DFT results

| compound | space group | theory | N(E_F) [per eV per atom] |
|---|---|---|---|
| tetragonal Ti2Rh2In | P4/mbm | r2SCAN | 0.77 |
| monoclinic Mg8Rh2Ga | C2/m | r2SCAN | 0.29 |